* Cu (Fm-3m, No. 225), random distribution of F on the Cu sublattice, 5.8 defects per 100 lattice sites: DFT-PBEsol (remark: many defects may have changed form on relaxing) r.m.s. atomic displacement √⟨u²⟩ relative to the lattice sites 0.15 Å, ε₁,max over all cells, relative to the perfect crystal at equal volume, ±2 points 1.1 %
* Al (Fm-3m), randomly placed Re atoms on Al sites, 2.9 per 100 lattice sites: DFT-PBEsol r.m.s. atomic displacement √⟨u²⟩ relative to the lattice sites 0.07 Å, ε₁,max over all cells, relative to the perfect crystal at equal volume, ±2 points 0.5 %